Calculated properties

crystal  method  remark  result
isolated Ir adatom on Ir(100)  r²SCAN+rVV10  -  minimum adatom–Ir distance in the ground-state adsorption geometry 2.52 Å; height above the topmost atom of the clean surface at the most stable adsorption site 1.66 Å; Bader charge q in the most favorable site -0.07 e; magnitude of the Hirshfeld atomic spin population N↑ − N↓ of the adatom at the minimum-energy site 0.82 μ_B
Cu monomer on a pseudomorphic Ir monolayer supported on Cu(111)  r²SCAN+rVV10  probably depends on the cell's size; the added element's arrangement is assumed  minimum adatom–Ir distance in the ground-state adsorption geometry 2.49 Å; height above the topmost atom of the clean surface at the most stable adsorption site 1.96 Å; Bader charge q in the most favorable site 0.37 e; magnitude of the Hirshfeld atomic spin population N↑ − N↓ of the adatom at the minimum-energy site 0.00 μ_B
single Cu adatom on 1 ML pseudomorphic Ir/Ru(0001)  r²SCAN+rVV10  the added element's arrangement is assumed  dTS(ad–Ir), shortest, lowest-barrier hop 2.43 Å; hTS of the easiest hop (zero at the clean surface's outermost atom) 1.98 Å; Bader partial charge at the lowest-barrier hop's transition state 0.29 e; absolute Hirshfeld spin moment of the adatom at the saddle point of the easiest hop 0.00 μ_B
a single Rh adatom on Rh(111) with Ir in a quarter of its top layer  PBEsol  the added element's arrangement is assumed  minimum adatom–Ir distance in the ground-state adsorption geometry 2.40 Å; height above the topmost atom of the clean surface at the most stable adsorption site 1.86 Å; Bader charge q in the most favorable site 0.03 e; magnitude of the Hirshfeld atomic spin population N↑ − N↓ of the adatom at the minimum-energy site 0.00 μ_B